First-principles data

[PBEsol] orthorhombic Ru2Rh3CoAl6 (Pmmm, no. 47), -3% uniaxial strain parallel to [001]: electronic density of states near the Fermi level (within about 0.4 eV) = 0.341 states/eV per atom
[PBEsol] MnFeNi2 (Pmm2), -3.6% uniaxial strain along [100], other dimensions held (remark: doubtful): electronic density of states near the Fermi level (within about 0.4 eV) = 1.193 states/eV per atom, spin polarisation near the Fermi level = 1.71 %, highest spin moment of any atom = 2.311 μB, strain energy = 17.50 meV per atom, uniaxial stress (tension positive) = -16.47 GPa
[PBE] orthorhombic MnFe2Pt4Ni5 (Pmm2, no. 25), (100) plane strained biaxially by +2%: electronic density of states near the Fermi level (within about 0.4 eV) = 0.895 states/eV per atom, spin polarisation near the Fermi level = -28.77 %, highest spin moment of any atom = 3.426 μB
[RPBE] Ta5TiC3Si3 (Cm), -2.25% biaxial strain in the (001) plane, other dimensions held: electronic density of states near the Fermi level (within about 0.4 eV) = 0.399 states/eV per atom
[PBEsol] hexagonal Nb3MnSe6 (P6_322, no. 182): electronic density of states near the Fermi level (within about 0.4 eV) = 0.376 states/eV per atom, spin polarisation near the Fermi level = 46.94 %, highest spin moment of any atom = 3.685 μB
[r²SCAN] monoclinic HfZr5N6 (C2/m, no. 12), (100) plane strained biaxially by -1%: electronic density of states near the Fermi level (within about 0.4 eV) = 0.291 states/eV per atom
[r²SCAN+rVV10] orthorhombic PdSbI (Pca2_1, no. 29): electronic density of states near the Fermi level (within about 0.4 eV) = 0.502 states/eV per atom
[r²SCAN] hexagonal Ti6AlSiC4 (P-6m2, no. 187): electronic density of states near the Fermi level (within about 0.4 eV) = 0.294 states/eV per atom
[LDA] monoclinic ZrPt7Si5Ge3 (Pm, no. 6): electronic density of states near the Fermi level (within about 0.4 eV) = 0.321 states/eV per atom
[vdW-DF-cx] rhombohedral Ru2FeNiSi8 (R3m, no. 160): electronic density of states near the Fermi level (within about 0.4 eV) = 0.458 states/eV per atom
[vdW-DF-cx] cubic CuV2S4 (Fd-3m, no. 227), P = 4.5 GPa: electronic density of states near the Fermi level (within about 0.4 eV) = 0.767 states/eV per atom, highest spin moment of any atom = 0.000 μB
[r²SCAN] trigonal ZrWN2 (P3m1, no. 156): electronic density of states near the Fermi level (within about 0.4 eV) = 0.347 states/eV per atom